Computed values

scandium gallium sulfide ScGaS3 [P2_1/m, #11]; rVV10; highest phonon frequency at q = 0 for the cell used in the calculation 382.1 1/cm
Cd2Zn4Se4STe [P1]; r2SCAN; highest phonon frequency at q = 0 for the cell used in the calculation 301.1 1/cm
iron dicarbide (FeC2) [Immm, #71]; PET-OMat-S (machine-learned potential); highest phonon frequency at q = 0 for the cell used in the calculation 1372 1/cm
potassium silver phosphide K3Ag3P2 [R-3m, #166]; PBEsol; highest phonon frequency at q = 0 for the cell used in the calculation 322.1 1/cm
K2MnF2Cl4 [I4/mmm, #139]; r2SCAN; highest phonon frequency at q = 0 for the cell used in the calculation 646.0 1/cm; largest atomic spin magnetic moment 2.664 μ_B
tungsten aluminum indium oxide W2AlInO8 [Cm, #8]; r2SCAN; highest phonon frequency at q = 0 for the cell used in the calculation 865.0 1/cm; formation energy referenced to the C2/m phases of WAlO4 and WInO4 18.27 meV per atom
Zr4NiCo [I422]; PET-OMat-S (machine-learned potential); highest phonon frequency at q = 0 for the cell used in the calculation 201.9 1/cm
Ta-Nb-Ni compound TaNbNi [P4/nmm, #129]; r2SCAN (remark: doubtful: the k-mesh, or the interpolation on it, may be too coarse); highest phonon frequency at q = 0 for the cell used in the calculation 241.0 1/cm
Co-Ti compound CoTi [P4/mmm, #123], on the lattice of CoMn; PET-OMat-S (machine-learned potential); highest phonon frequency at q = 0 for the cell used in the calculation 422.3 1/cm
Cs3RbHFBr2 [Pm, #6]; r2SCAN; highest phonon frequency at q = 0 for the cell used in the calculation 566.5 1/cm; formation energy referenced to the P2/m phases of Rb4HFBr2 and Cs4HFBr2 6.479 meV per atom
wurtzite cadmium(II) selenide; r2SCAN; highest phonon frequency at q = 0 for the cell used in the calculation 183.9 1/cm
BaSrH2N2 [Amm2, #38]; r²SCAN+D3(BJ); highest phonon frequency at q = 0 for the cell used in the calculation 3275 1/cm
Co-Cu-Al compound Co2CuAl2 [Cm, #8]; r2SCAN (remark: doubtful); highest phonon frequency at q = 0 for the cell used in the calculation 445.8 1/cm
Sc2VPd3 [P2/m]; PET-OMat-S (machine-learned potential); highest phonon frequency at q = 0 for the cell used in the calculation 230.4 1/cm
Fe-Pb compound FePb [Cmmm, #65]; PET-OMat-S (machine-learned potential); highest phonon frequency at q = 0 for the cell used in the calculation 188.3 1/cm
cubic lanthanum aluminum oxide; r²SCAN+D3(BJ)-ATM; highest phonon frequency at q = 0 for the cell used in the calculation 793.5 1/cm